DFT results

With RPBE on r2SCAN+rVV10 geometries, we obtain for single Al atom on freestanding 1T-PtS2 monolayer with one S vacancy in the top S layer (remark: the same calculation in r2SCAN+rVV10 missed its lab check; a lower state that displaces an atom of the sheet isn't counted) a binding energy (at its deepest site, against the free atom, positive if bound) of 3.01 eV and an energy relative to an adatom on the pristine sheet (at its deepest site) of -1.73 eV.

Calculations on thermal CoAl ALD (starting surface: Al/Co-terminated CoAl(110), precursor order: Co2(CO)8, AlH3(N(CH3)3)) (doses: 10 Pa for 2 s then 100 Pa for 10 s, with 5 s purges) with a mean-field microkinetic model on rev-vdW-DF2 (worse than guessing on published processes) (remark: this model missed its lab check; growth from the precursor alone may be false; the model has no sink for the precursor's carbon, so any that stays limits growth; by-products leave only because the model's crowding weakens their binding; unlimited, CVD-like growth from an endless supply of gas, off the film's composition, with solid Al2O3 favoured; the co-reactant alone keeps depositing its own metal) yield a net Al growth per cycle (100 °C) of 1.1e+06 atoms/nm² and a net Co growth per cycle (100 °C) of 6.6 atoms/nm².

With r2SCAN+rVV10, we obtain for a C atom (bonded to H, 2 C and Pt, and to Zn of the surface) of intact adsorbed Pt(MeCp)Me3 on pristine surface of amorphous InGaZnO4 (surface coverage 0.86 nm⁻²) (remark: one small patch, and a learned potential made the glass) a bond length C-H of 1.09 Å, a shortest bond length C-C of 1.44 Å, a longest bond length C-C of 1.45 Å, a bond length C-Pt of 2.38 Å, a bond length C-Zn (to the surface) of 2.25 Å and a height above the adsorbate-free surface's top heavy atom of 0.6 Å.

With PBEsol + defect scattering theory, we obtain for the C interstitial (C(i)) in ruthenium silicide (RuSi) (Pm-3m) (remark: not checked against measurements; may not be converged with the cell's size) a residual resistivity in the dilute limit of 15.4 μΩ cm per at.%.

Calculations on an isolated neutral Mg–K atom pair (μ < 0 if K is δ−, lowest-energy electronic solution found) with scalar-relativistic r2SCAN yield a dipole moment (2.6 Å apart) of 0.71 D, a dipole moment (2.8 Å apart) of 1.26 D, a dipole moment (3 Å apart) of 1.70 D, a dipole moment (3.25 Å apart) of 2.06 D and a dipole moment (3.5 Å apart) of 2.29 D.

With optB88-vdW//r2SCAN+rVV10, we obtain for the reaction O-H* + Ru(EtCp)2 → O-Ru(EtCp)* + EtCpH (Ru(EtCp)2 = bis(ethylcyclopentadienyl)ruthenium) at a full inhibitor layer of methanesulfonic acid (bound by MeSO3H + OH* → CH3SO3* + H2O; 3.4 per nm²), less one molecule per cell, on a-SiO2 with a surface OH coverage of 4.1 per nm² (lateral cell area: 1.45 nm²) (remark: not checked against measurements; one patch of a glass that a learned potential made; the slab has a lower form) a reaction energy (from the separated reactants to the adsorbed products) of 0.61 eV and a reaction energy (from the separated reactants to the separated products) of 1.40 eV.

Calculations on the reaction Sn-O + HF → Sn-F + H-O of one molecule with one Sn-O bond in amorphous-phase SnO2 (lowest among the bonds of this kind examined) with PBE0-D3(BJ) on r2SCAN+rVV10 geometries (remark: the same calculation in r2SCAN+rVV10 missed its lab check on reaction energies; a learned potential made the glass; the search is unsure in glasses with a metal; the attacked bond doesn't fully break) yield a reaction energy (from the free gas and the empty glass, negative if favourable) of -1.78 eV.

Calculations on an O atom (bonded to 2 In, 1 Ga and 1 Zn; 2.90 Å from the defect) (the higher in coupling of 2 such) at an O vacancy holding one H (charge +1; as H on metal; the missing O was bonded to 2 In and 2 Zn; nearest metals Zn at 1.8 Å, Zn at 1.9 Å, In at 2.2 Å, In at 2.6 Å and Ga at 3.4 Å) in amorphous 2:1:2 indium-gallium-zinc oxide with HSE06 on r2SCAN geometries (remark: such values missed their lab check; a learned potential made the glass) yield a quadrupole coupling C_Q of ¹⁷O of -1.85 MHz.

With harmonic transition-state theory on r2SCAN+rVV10//rev-vdW-DF2, we obtain for the reaction Ta(N(CH3)2)(NH)* + H* → Ta(NH)* + HN(CH3)2* on N-terminated ε-TaN(10-11) (remark: the same calculation in rev-vdW-DF2 missed its lab check on barriers; the saddle is only one stage's, and another may be higher; DFT didn't follow the whole path) a log10 of the forward rate constant in s⁻¹ (200 °C, per site at unit coverages) of -10.4, a log10 of the forward rate constant in s⁻¹ (300 °C, per site at unit coverages) of -6.2, a log10 of the forward rate constant in s⁻¹ (400 °C, per site at unit coverages) of -3.2 and a log10 of the backward rate constant in s⁻¹ (300 °C, per site at unit coverages) of 4.7.

Calculations on one Re atom on free-standing monolayer 1H-MoS2 with a 21.8° tilt boundary of pentagons and heptagons, with S-S bonds (where it lands, in a periodic sheet of 120 atoms) with HSE06+rVV10 on r2SCAN+rVV10 geometries (remark: the cell has a second, opposite boundary) yield a highest filled level relative to the vacuum (on the atom's side) of -5.73 eV and a lowest empty level relative to the vacuum (on the atom's side) of -5.05 eV.

With RPBE, we obtain for interstitial N at the (131) twin boundary in C54 TiSi2 (one solute atom per 0.73 nm², with a the shortest axis and c the longest) (remark: not checked against measurements) a Rice-Wang change in the work of separation per solute atom (negative if embrittling) (solute at its most stable site on either fracture surface) of -1.22 eV.

Calculations on an isolated pair of neutral Ga and In atoms (lowest electronic state found, positive if the In end is positive) with scalar-relativistic r2SCAN yield a dipole moment (0.3 Å apart) of -0.99 D, a dipole moment (0.35 Å apart) of 0.56 D, a dipole moment (0.4 Å apart) of -1.88 D, a dipole moment (0.45 Å apart) of -1.64 D, a dipole moment (0.5 Å apart) of -1.00 D and a dipole moment (0.6 Å apart) of -1.75 D.

Calculations on the gas-phase dissociative ionization e⁻ + GeH2(NHMe2) → GeH(NHMe2) + H⁺ + 2 e⁻ with r2SCAN-D4//ωB97X-D3(BJ) (remark: not checked against measurements) yield a thermochemical threshold energy at 0 K of 16.56 eV.

With r2SCAN+rVV10//rev-vdW-DF2, we obtain for Ru(CH2CHCHCH2)* dissociation to Ru(CH2CHCHCH)* + H* on O/Ru(0001) with 11.8 O atoms/nm² (simulation cell of 1.02 nm² in the surface plane) (remark: the same calculation in rev-vdW-DF2 missed its lab check on clean surfaces' barriers; the barrier may be too high, as the path starts above the reactants' lowest state) an activation barrier from the adsorbed reactant of 1.31 eV and a reverse activation barrier from the separately adsorbed products of 0.47 eV.

Calculations on the (31-41) twin boundary in AlB2-type TiB2 with DFT (r2SCAN) yield a shortest B-B distance of 1.69 Å, a shortest B-Ti distance of 2.17 Å and a shortest Ti-Ti distance of 2.35 Å.

Calculations on Ga2O3 (C2/m) (β-gallia-type structure, axes b < c < a, β = 104°, in tension along [101], other stresses relaxed) with DFT (r2SCAN) yield a strain energy (at 1% tensile strain) of 0.4 meV/atom, a strain energy (at 2.5% tensile strain) of 2.7 meV/atom, a strain energy (at 5% tensile strain) of 11.0 meV/atom, a strain energy (at 7.5% tensile strain) of 24.1 meV/atom, a strain energy (at 8.8% tensile strain) of 32.4 meV/atom and a strain energy (at 10% tensile strain) of 41.4 meV/atom.

With PBEsol (partly with r2SCAN force constants) + T-matrix and Boltzmann transport, we obtain for the Cu interstitial (Cu(i)) in cubic BAs (charge state +1, free-carrier scattering neglected, defect concentration 1 × 10²⁰ cm⁻³, T = 300 K, RTA) (remark: the same calculation in r2SCAN missed its lab check on dopants that give free carriers) a phonon frequency (below which 50% of the heat is carried) of 3.7 THz and a phonon mean free path (below which 50% of the heat is carried) of 250 nm.

With B3LYP-D4/C-PCM, we obtain for the second transition state in the aqueous cleavage of the Si-N bond of Si(OSiH3)2(NH2)-NHSiH3 (a cluster model of silicon oxynitride) by HF with H3O⁺ (3 further explicit waters, etchant at 1 mol/L, its parts already together, associative path; at this point: H transfer) a Si-N distance (bond to the leaving group) of 1.797 Å and a magnitude of the imaginary frequency of 978 cm-1.

With harmonic transition-state theory on RPBE//rev-vdW-DF2, we obtain for CH3CH2CH2* → CH3CH2CH* + H* on the Si-terminated TaSi2(10-12) surface a log10 of the forward rate constant in s⁻¹ (200 °C) of 5.0, a log10 of the forward rate constant in s⁻¹ (300 °C) of 6.4, a log10 of the forward rate constant in s⁻¹ (400 °C) of 7.3 and a log10 of the backward rate constant in s⁻¹ (300 °C, per site at unit coverages) of 9.4.

Calculations on P substituting for Al at the (211) twin boundary in θ-CuAl2 (boundary loaded with 2.71 solute atoms per nm²) with r2SCAN + Landauer transport (remark: this method missed its lab check on pure metals' clean boundaries; may include another fault beside the boundary; may not be converged) yield a specific resistance added to the clean boundary's of 0.25 fΩ m², a specific resistance of 1.16 fΩ m², a mean electron reflection probability of 52.5 % and a Landauer conductance per area of 0.4515 ×10¹⁵ S/m².

With r2SCAN+rVV10 on rescaled rev-vdW-DF2 geometries, we obtain for the (110) face of rhodium with one germanium atom incorporated substitutionally in its first atomic layer (remark: the same calculation in rev-vdW-DF2 missed its lab check on pure metals) a substitution energy (Ge taken from solid Ge, Rh returned to solid Rh) of -2.21 eV and a segregation energy (from the like site 5.2 Å deep, negative if this site is favored) of -1.33 eV.

With LAK on r2SCAN geometries, we obtain for an O atom (neighbours Ga at 1.87 Å (which has 4 O), Zn at 1.95 Å (4 O), Zn at 2.03 Å (5 O), Zn at 2.20 Å (5 O); 3.74 Å from the defect) at an O vacancy (charge +2; the missing O was bonded to 1 In, 1 Ga and 1 Zn; nearest metals Ga at 1.9 Å, In at 2.1 Å, Zn at 2.3 Å, Zn at 3.2 Å and Zn at 3.3 Å) in amorphous 1:1:4 indium-gallium-zinc oxide (remark: such values missed their lab check; a learned potential made the glass; includes a lasting rearrangement of the glass) a quadrupole coupling C_Q of ¹⁷O of 0.94 MHz and a field-gradient asymmetry η of 0.64.

Calculations on the Σ3 (112)[1-10] symmetric tilt CSL boundary in CsCl-type NiAl with Ni substituted by W (areal solute density 1/0.80 nm⁻²) with DFT (r2SCAN) (remark: not checked against measurements) yield a segregation energy from a substitutional site in bulk NiAl (negative if bound) (most stable site) of -0.59 eV.

Calculations on Sn on Y's site in cubic Y2O3 (Ia-3) (in its lowest form at each charge) with DFT (r2SCAN) (remark: not checked against measurements) yield a relaxation volume (charge +1, Fermi level at the valence band top) of -8.0 Å³, a relaxation volume (charge +1, Fermi level at the conduction band bottom) of -3.6 Å³, a slope of the formation energy with tensile biaxial strain in the (001) plane (charge +1, Fermi level at the valence band top) of 74 meV/%, a slope of the formation energy with tensile strain under uniaxial stress along [110] (charge +1, Fermi level at the valence band top, minimum over orientations) of 21 meV/% and a slope of the formation energy with tensile strain under uniaxial stress along [110] (charge +1, Fermi level at the valence band top, maximum over orientations) of 38 meV/%.